{"formula": "BeOsSi", "sg": "I4mm", "xc": "DFT-PBEsol", "Debye temperature from elastic wave velocities [K]": 622.9}
{"formula": "Cu2 La1 Si1", "sg": "R-3m", "xc": "DFT-PBEsol", "Debye temperature from elastic wave velocities [K]": 330.2}
{"formula": "Rb4RuO4", "sg": "C2/m", "xc": "DFT-PBEsol", "Debye temperature from elastic wave velocities [K]": 217.4}
{"formula": "SrInSnH", "sg": "P3m1", "xc": "DFT-PBEsol", "Debye temperature from elastic wave velocities [K]": 253.6}
{"formula": "Co3 Ni1 Pd1 Pt1", "sg": "R3m", "xc": "PET-OMat-S (machine-learned potential)", "Debye temperature from elastic wave velocities [K]": 348.7}
{"formula": "K1 Na1 S1", "sg": "P4/nmm", "xc": "revPBE0", "Debye temperature from elastic wave velocities [K]": 283.4}
{"formula": "H6 Lu1 Rh1", "sg": "R-3m", "xc": "DFT (LDA)", "Debye temperature from elastic wave velocities [K]": 441.5}
{"formula": "Ga1 N4 P1 Zn2", "sg": "I-4", "xc": "DFT-PBEsol", "Debye temperature from elastic wave velocities [K]": 649.2}
{"formula": "Al4 As2 P1 Sb1", "sg": "R3m", "xc": "SOGGA", "Debye temperature from elastic wave velocities [K]": 365.5}
{"formula": "N4 Sc3 Ti1", "sg": "Cmmm", "xc": "DFT-HSE06", "Debye temperature from elastic wave velocities [K]": 949.8}
{"formula": "Hg2Be4S3Se3", "sg": "P3m1", "xc": "DFT-PBEsol", "Debye temperature from elastic wave velocities [K]": 311.0}
{"formula": "Ag1 Rb1 Te1", "sg": "P-6m2", "xc": "DFT-PBEsol", "Debye temperature from elastic wave velocities [K]": 173.2}
{"formula": "S3 Sb4 Se1 Te4", "sg": "P1", "xc": "PET-OMAD-S+D3(BJ) (machine-learned potential)", "Debye temperature from elastic wave velocities [K]": 189.7}
{"formula": "Fe1 Ge1 Mn2", "sg": "F-43m", "xc": "DFT-PBEsol", "remark": "doubtful", "Debye temperature from elastic wave velocities [K]": 549.8}
{"formula": "Rb2AuBr", "sg": "R3m", "xc": "DFT-PBEsol", "Debye temperature from elastic wave velocities [K]": 103.6}
{"formula": "Ga1 Zn2 Zr1", "sg": "I4/mmm", "xc": "DFT-PBEsol", "Debye temperature from elastic wave velocities [K]": 306.3}
{"formula": "Bi1 O6 Sb1 Sr1", "sg": "P312", "xc": "optPBE-vdW", "Debye temperature from elastic wave velocities [K]": 340.1}
{"formula": "MgAg2SiTe4", "sg": "I-4", "xc": "DFT-HSE06", "Debye temperature from elastic wave velocities [K]": 178.8}
{"formula": "H1 Na1 Se1 Zn1", "sg": "R-3m", "xc": "DFT-PBEsol", "Debye temperature from elastic wave velocities [K]": 292.3}
{"formula": "Cs2Te5", "sg": "C2/m", "xc": "DFT-PBEsol", "Debye temperature from elastic wave velocities [K]": 124.3}
{"formula": "Al1 As3 Ga3 Sb1", "sg": "Pmm2", "xc": "PET-OMAD-S (machine-learned potential)", "Debye temperature from elastic wave velocities [K]": 302.3}
{"formula": "Ag2 Se4 Si1 Zn1", "sg": "Pc", "xc": "PET-OMAD-S (machine-learned potential)", "Debye temperature from elastic wave velocities [K]": 203.6}
{"formula": "Ta2 W1", "sg": "I4/mmm", "xc": "DFT-PBEsol", "Debye temperature from elastic wave velocities [K]": 253.1}
{"formula": "Ga1 Mo2 Ta1", "sg": "P4/mmm", "xc": "DFT-HSE06", "Debye temperature from elastic wave velocities [K]": 400.0}
{"formula": "Ge3 Si5 Sn2", "sg": "R3m", "xc": "DFT-PBEsol", "Debye temperature from elastic wave velocities [K]": 357.6}
{"formula": "Y2B3C", "sg": "Imm2", "xc": "MACE-MPA-0 (machine-learned potential)", "Debye temperature from elastic wave velocities [K]": 726.5}
{"formula": "Cu1 Na5 O4", "sg": "C2/m", "xc": "DFT-PBEsol", "Debye temperature from elastic wave velocities [K]": 380.5}
{"formula": "BeCd2SeTe2", "sg": "P3m1", "xc": "DFT (LDA)", "Debye temperature from elastic wave velocities [K]": 173.1}
{"formula": "Ir1 Mg1 Rh1 Ti1", "sg": "F-43m", "xc": "BEEF-vdW", "Debye temperature from elastic wave velocities [K]": 398.4}
{"formula": "BaTiNb2O8", "sg": "C2/m", "xc": "DFT-PBEsol", "Debye temperature from elastic wave velocities [K]": 321.1}
{"formula": "C1 La1 Ni2 P1", "sg": "Cmcm", "xc": "DFT-PBEsol", "Debye temperature from elastic wave velocities [K]": 453.5}
{"formula": "Li1 Na1 Nb2 O6", "sg": "Pmm2", "xc": "DFT-PBEsol", "Debye temperature from elastic wave velocities [K]": 567.9}